In5P3Sb2 [R3m] | PBEsol | Hill shear modulus 24.18 GPa | polycrystalline Young's modulus (Hill) 63.10 GPa | elastic constant C11 89.15 GPa | elastic constant C12 38.99 GPa | elastic constant C13 31.50 GPa | elastic constant C33 102.9 GPa
NaTlSe2S [Cm] | SG4 | Hill shear modulus 8.85 GPa | polycrystalline Young's modulus (Hill) 23.31 GPa | polycrystalline Poisson's ratio ν (Hill average) 0.316 | polycrystalline longitudinal sound velocity 2.504 km/s | aggregate shear-wave velocity VS 1.298 km/s
GaAs [P63/mmc] | PET-OMAD-S (machine-learned potential) | Hill shear modulus 11.48 GPa | polycrystalline Young's modulus (Hill) 32.79 GPa | ΔE relative to the ZB phase 287.6 meV/atom | polycrystalline Poisson's ratio ν (Hill average) 0.428 | polycrystalline longitudinal sound velocity 3.797 km/s | aggregate shear-wave velocity VS 1.347 km/s [experiment: GaAs (F-43m): Young's modulus 118 GPa, longitudinal speed of sound 5.2 km/s (293 K), transverse speed of sound 3.35 km/s (300 K); GaAs (sphalerite, F-43m): Poisson's ratio 0.29; GaAs (zincblende, F-43m): shear modulus 48.8 GPa (isotropic polycrystal average)]
BeMg3STe3 [R3m] | PET-OMat-S (machine-learned potential) | Hill shear modulus 16.98 GPa | polycrystalline Young's modulus (Hill) 44.96 GPa | elastic constant C11 68.96 GPa | elastic constant C12 34.90 GPa | elastic constant C13 25.88 GPa | elastic constant C33 72.02 GPa
AgLiSc2Te4 [I-4] | PET-OMAD-S (machine-learned potential) | Hill shear modulus 7.07 GPa | polycrystalline Young's modulus (Hill) 19.82 GPa | elastic constant C11 40.60 GPa | elastic constant C12 30.06 GPa | elastic constant C13 30.48 GPa | elastic constant C33 40.29 GPa
TaIrGe [F-43m] | PET-OMat-S (machine-learned potential) | Hill shear modulus 54.22 GPa | polycrystalline Young's modulus (Hill) 149.4 GPa | elastic constant C11 253.5 GPa | elastic constant C12 178.0 GPa | elastic constant C44 69.13 GPa | polycrystalline Poisson's ratio ν (Hill average) 0.378
Ag2Cs3I [P4/mmm] | SevenNet-l3i5 (machine-learned potential) | Hill shear modulus 3.98 GPa | polycrystalline Young's modulus (Hill) 10.64 GPa | elastic constant C11 14.87 GPa | elastic constant C12 6.39 GPa | elastic constant C13 7.92 GPa | elastic constant C33 28.65 GPa
ordered RbNaSe0.5Te0.5 [P4mm] | PBEsol | Hill shear modulus 10.11 GPa | polycrystalline Young's modulus (Hill) 25.78 GPa | elastic constant C11 35.36 GPa | elastic constant C12 6.75 GPa | elastic constant C13 14.49 GPa
CGe3Sn2 [P3m1] | MACE-MPA-0 (machine-learned potential) | Hill shear modulus 22.86 GPa | polycrystalline Young's modulus (Hill) 61.05 GPa | elastic constant C11 88.61 GPa | elastic constant C12 47.79 GPa | elastic constant C13 41.32 GPa | elastic constant C33 121.8 GPa
Al2NP [P3m1] | PET-OMat-S (machine-learned potential) | Hill shear modulus 59.82 GPa | polycrystalline Young's modulus (Hill) 152.5 GPa | elastic constant C11 182.7 GPa | elastic constant C12 61.05 GPa | elastic constant C13 74.03 GPa | elastic constant C33 244.8 GPa
Na2O [Fm-3m] | PBEsol | Hill shear modulus 32.21 GPa | polycrystalline Young's modulus (Hill) 79.14 GPa | elastic constant C11 107.3 GPa | elastic constant C12 19.21 GPa | elastic constant C44 26.06 GPa | polycrystalline Poisson's ratio ν (Hill average) 0.229
Br5ClRb2Ru [I4mm] | PET-OMat-S (machine-learned potential) | Hill shear modulus 5.15 GPa | polycrystalline Young's modulus (Hill) 13.10 GPa | elastic constant C11 16.96 GPa | elastic constant C12 3.84 GPa | elastic constant C13 7.51 GPa | elastic constant C33 14.67 GPa
ordered Mg0.8Cd0.2O [C2/m] | PBEsol | Hill shear modulus 96.90 GPa | polycrystalline Young's modulus (Hill) 240.3 GPa | polycrystalline Poisson's ratio ν (Hill average) 0.240 | polycrystalline longitudinal sound velocity 7.730 km/s | aggregate shear-wave velocity VS 4.522 km/s
Ag2AlBSe3Te [P1] | PET-OMAD-S (machine-learned potential) | Hill shear modulus 20.46 GPa | polycrystalline Young's modulus (Hill) 54.47 GPa | maximum phonon frequency at Γ (simulation cell) 550.1 cm^-1 | energy of mixing ΔE_mix (reference states: Ag2AlBSe4 and Ag2AlBTe4, both in space group I-4) 6.286 meV/atom | polycrystalline Poisson's ratio ν (Hill average) 0.331 | polycrystalline longitudinal sound velocity 3.761 km/s
CuNb5 [Cmmm] | PET-OMat-S (machine-learned potential) | Hill shear modulus 29.97 GPa | polycrystalline Young's modulus (Hill) 84.62 GPa | polycrystalline Poisson's ratio ν (Hill average) 0.411 | polycrystalline longitudinal sound velocity 4.883 km/s | aggregate shear-wave velocity VS 1.893 km/s | Debye temperature from elastic constants 246.3 K
MgMn3STe3 [Amm2] | PET-OMat-S (machine-learned potential) (remark: not the ground state) | Hill shear modulus 12.90 GPa | polycrystalline Young's modulus (Hill) 35.00 GPa | polycrystalline Poisson's ratio ν (Hill average) 0.356 | polycrystalline longitudinal sound velocity 3.717 km/s | aggregate shear-wave velocity VS 1.756 km/s | Debye temperature from elastic constants 189.4 K
C2SbTeTi4 [P-6m2] | PET-OMat-S (machine-learned potential) | Hill shear modulus 83.03 GPa | polycrystalline Young's modulus (Hill) 206.6 GPa | elastic constant C11 241.2 GPa | elastic constant C12 92.17 GPa | elastic constant C13 78.21 GPa | elastic constant C33 233.5 GPa
AlBiGaP [Pmm2] | r2SCAN | Hill shear modulus 35.95 GPa | polycrystalline Young's modulus (Hill) 90.18 GPa | polycrystalline Poisson's ratio ν (Hill average) 0.254 | polycrystalline longitudinal sound velocity 4.473 km/s | aggregate shear-wave velocity VS 2.567 km/s | Debye temperature from elastic constants 288.0 K
Mn3O8V2 [P-1] | CHGNet 0.3.0 (machine-learned potential) | Hill shear modulus 9.97 GPa | polycrystalline Young's modulus (Hill) 27.04 GPa | polycrystalline Poisson's ratio ν (Hill average) 0.355 | polycrystalline longitudinal sound velocity 3.494 km/s | aggregate shear-wave velocity VS 1.654 km/s | Debye temperature from elastic constants 230.8 K
GeSiS2Se2 [C2] | PET-OMAD-S (machine-learned potential) | Hill shear modulus 13.26 GPa | polycrystalline Young's modulus (Hill) 32.31 GPa | polycrystalline Poisson's ratio ν (Hill average) 0.219 | polycrystalline longitudinal sound velocity 3.170 km/s | aggregate shear-wave velocity VS 1.902 km/s | Debye temperature from elastic constants 216.0 K
Cd3Hg2MgSe6 [P3m1] | PET-OMAD-S (machine-learned potential) | Hill shear modulus 13.02 GPa | polycrystalline Young's modulus (Hill) 35.92 GPa | elastic constant C11 68.16 GPa | elastic constant C12 44.45 GPa | elastic constant C13 36.12 GPa | elastic constant C33 77.64 GPa
AuTaZn2 [Fm-3m] | MACE-MPA-0 (machine-learned potential) | Hill shear modulus 38.11 GPa | polycrystalline Young's modulus (Hill) 104.2 GPa | elastic constant C11 152.9 GPa | elastic constant C12 120.0 GPa | elastic constant C44 66.19 GPa | polycrystalline Poisson's ratio ν (Hill average) 0.367
NaLi3B2F10 [C2/m] | PBEsol | Hill shear modulus 18.09 GPa | polycrystalline Young's modulus (Hill) 45.21 GPa | maximum phonon frequency at Γ (simulation cell) 1075 cm^-1 | polycrystalline Poisson's ratio ν (Hill average) 0.249 | polycrystalline longitudinal sound velocity 4.737 km/s | aggregate shear-wave velocity VS 2.737 km/s
In4Ga3As7 [R3m] | PET-OMAD-S (machine-learned potential) | Hill shear modulus 28.50 GPa | polycrystalline Young's modulus (Hill) 73.18 GPa | elastic constant C11 99.17 GPa | elastic constant C12 36.27 GPa | elastic constant C13 31.57 GPa | elastic constant C33 110.5 GPa
BiInPTl [Cc] | MACE-MPA-0 (machine-learned potential) | Hill shear modulus 12.56 GPa | polycrystalline Young's modulus (Hill) 34.01 GPa | maximum phonon frequency at Γ (simulation cell) 280.4 cm^-1 | energy of mixing ΔE_mix (reference states: In2PBi and Tl2PBi, both in space group I-42d) -9.997 meV/atom | polycrystalline Poisson's ratio ν (Hill average) 0.354 | polycrystalline longitudinal sound velocity 2.825 km/s
Ga2Al2P3Sb [R3m] | PBEsol | Hill shear modulus 39.56 GPa | polycrystalline Young's modulus (Hill) 100.3 GPa | elastic constant C11 128.2 GPa | elastic constant C12 45.54 GPa | elastic constant C13 38.03 GPa | elastic constant C33 150.1 GPa
Al3Cu2NiTiY2 [Amm2] | SevenNet-l3i5 (machine-learned potential) | Hill shear modulus 32.70 GPa | polycrystalline Young's modulus (Hill) 87.75 GPa | polycrystalline Poisson's ratio ν (Hill average) 0.342 | polycrystalline longitudinal sound velocity 5.105 km/s | aggregate shear-wave velocity VS 2.504 km/s | Debye temperature from elastic constants 323.0 K
Co4Rh [R-3m] | PET-OMat-S (machine-learned potential) | Hill shear modulus 102.9 GPa | polycrystalline Young's modulus (Hill) 258.3 GPa | elastic constant C11 347.4 GPa | elastic constant C12 106.3 GPa | elastic constant C13 77.89 GPa | elastic constant C33 360.1 GPa
CuNi3PdSc [R3m] | PET-OMat-S (machine-learned potential) | Hill shear modulus 70.95 GPa | polycrystalline Young's modulus (Hill) 184.5 GPa | maximum phonon frequency at Γ (simulation cell) 359.5 cm^-1 | energy of mixing ΔE_mix (reference states: ScPdNi4 and ScPdCu4, both in space group F-43m) 1.255 meV/atom | polycrystalline Poisson's ratio ν (Hill average) 0.300 | polycrystalline longitudinal sound velocity 5.489 km/s
Cs2MgSnTe4 [I-42m] | PET-OMat-S (machine-learned potential) | Hill shear modulus 7.29 GPa | polycrystalline Young's modulus (Hill) 18.56 GPa | elastic constant C11 23.10 GPa | elastic constant C12 8.44 GPa | elastic constant C13 5.50 GPa | elastic constant C33 39.44 GPa
BaSiF6 [Fm-3m] | SevenNet-0 (machine-learned potential) | Hill shear modulus 13.22 GPa | polycrystalline Young's modulus (Hill) 35.65 GPa | elastic constant C11 94.28 GPa | elastic constant C12 11.64 GPa | elastic constant C44 4.61 GPa | polycrystalline Poisson's ratio ν (Hill average) 0.348
Ge4Nb3TiZr4 [I-42m] | MACE-MPA-0 (machine-learned potential) | Hill shear modulus 69.83 GPa | polycrystalline Young's modulus (Hill) 181.2 GPa | maximum phonon frequency at Γ (simulation cell) 266.7 cm^-1 | energy of mixing ΔE_mix (reference states: ZrTiGe and ZrNbGe, both in space group P4/nmm) -7.295 meV/atom | polycrystalline Poisson's ratio ν (Hill average) 0.297 | polycrystalline longitudinal sound velocity 5.760 km/s